Computed values

compound; symmetry; system; theory; formation energy [eV]
SrCa2Pd2; P4/mbm; neutral Pd vacancy defect (v_Pd), relative to the pure elements, supercell of 30 atoms; r2SCAN+D3(BJ); 1.52